First-principles data

gas-phase dissociative electron attachment e⁻ + AlCl2(NEtMe) → AlCl(NEtMe)⁻ + Cl by PBE0-D3(BJ)//ωB97X-D3(BJ) (remark: not checked against measurements) => thermochemical onset at 0 K 3.31 eV
pair of neutral Ar and Cs atoms in vacuum, lowest electronic state found, head-on collision, by centre-of-mass energy by scalar-relativistic PBE0 (remark: not checked against measurements) => turning-point distance for a collision energy of 1000 eV 0.601 Å, turning-point distance for a collision energy of 3000 eV 0.4076 Å
alpha-Al₂O₃, Na_{Al} by DD-RSH-CAM => zero-phonon line energy E_ZPL for capture of an electron by the defect with charge -1 7.10 eV, E_rel (e⁻ capture at q = -1) 1.70 eV, average phonon energy for electron capture in charge state -1 85 meV, lower limit on the Huang–Rhys factor for electron capture by a center of charge -1 20.0, classical electron capture barrier for charge state -1 4.28 eV, free-to-bound emission peak (radiative electron capture, initial q = -1) 5.40 eV
dissociative electron ionisation of an isolated BiI molecule (products: Bi, I⁺, 2 e⁻) by ωB97M-V//ωB97X-D3(BJ) (remark: not checked against measurements) => thermochemical onset at 0 K 12.39 eV